Task: estimate the ωB97X-D3(BJ) result for gaseous Ti(NMe2)3 (name: tris(dimethylamido)titanium).
Answer: Ti-N distance (center to ligand) 1.915 Å and N-Ti-N angle 120 degrees

Task: estimate the B3LYP-D4/C-PCM result for the intermediate in the aqueous cleavage of the Ti-N bond of Ti(OH)3-NHTi(OH)3 (a cluster model of the oxidised surface of a nitride of Ti) by HF (3 further explicit waters, etchant at 1 mol/L, a path on which the metal first binds the new group; at this point: with the bond whole and a new group other than water on the metal).
Answer: Ti-N distance (bond to the leaving group) 2.177 Å, Ti-F distance (new bond) 1.874 Å and angle between the new bond and the bond to the leaving group 84 degrees

Task: estimate the ωB97X-D3(BJ) result for the product complex of the gas-phase silylation Ti(N(CH3)2)4 + SiH4 → Ti(N(CH3)2)3(SiH3) + HN(CH3)2 (multiplicity: singlet).
Answer: Ti-N distance (bond that the reaction breaks) 2.37 Å, Ti-N Mayer bond order (bond that the reaction breaks) 0.29, H-Si distance (bond that the reaction breaks) 3.09 Å, H-Si Mayer bond order (bond that the reaction breaks) 0.00, Ti-Si distance (bond that the reaction forms) 2.59 Å and Ti-Si Mayer bond order (bond that the reaction forms) 0.87

Q: What does B3LYP-D4/C-PCM give for the second transition state in the aqueous cleavage of the Ti-N bond of Ti(OH)3-NHTi(OH)3 (a cluster model of the oxidised surface of a nitride of Ti) by HF2⁻ (3 further explicit waters, etchant at 1 mol/L, a path on which the metal first binds the new group; at this point: Ti-F forms)?
A: The Ti-N distance (bond to the leaving group) is 2.113 Å, the magnitude of the imaginary frequency is 44 cm-1, the Ti-F distance (forming bond) is 3.076 Å and the angle between the forming bond and the bond to the leaving group is 63 degrees.

Q: What does B3LYP-D4/C-PCM give for the transition state in the aqueous cleavage of the Ti-N bond of Ti(NH2)3-NHTi(NH2)3 (a cluster model of a nitrogen-rich nitride of Ti) by acid hydrolysis with H3O⁺ (3 further explicit waters, etchant at 1 mol/L, hydrolysis; at this point: Ti-N breaks)?
A: The Ti-N distance (bond to the leaving group) is 3.443 Å and the magnitude of the imaginary frequency is 55 cm-1.

Task: estimate the B3LYP-D4/C-PCM result for the intermediate in the aqueous cleavage of the Ti-N bond of Ti(OH)3-NHTi(OH)3 (a cluster model of the oxidised surface of a nitride of Ti) by H3PO4 (3 further explicit waters, etchant at 1 mol/L, a path on which the metal first binds the new group; at this point: with the bond whole and a new group other than water on the metal).
Answer: Ti-N distance (bond to the leaving group) 2.150 Å

Q: What does ωB97X-D3(BJ) give for the protonolysis reaction TiCl4(g) + N2H4(g) → Ti(NH2NH)Cl3(g) + HCl(g)?
A: The Ti-N distance (new bond in the first product) is 1.83 Å, the Ti-N Mayer bond order (new bond in the first product) is 1.48, the Hirshfeld charge on the Ti in the first product is 0.42 e, the H-Cl distance (new bond in the second product) is 1.28 Å and the H-Cl Mayer bond order (new bond in the second product) is 0.99.

Q: What does ωB97X-D3(BJ) give for gaseous Ti(NMe2)(OH)3⁺ (doublet, cation of: (dimethylamido)trihydroxotitanium)?
A: The Ti-N distance is 2.081 Å, the Ti-O distance (center to ligand) is 1.752 Å, the smallest N-Ti-O angle is 103 degrees, the largest N-Ti-O angle is 105 degrees, the smallest O-Ti-O angle is 114 degrees and the largest O-Ti-O angle is 115 degrees.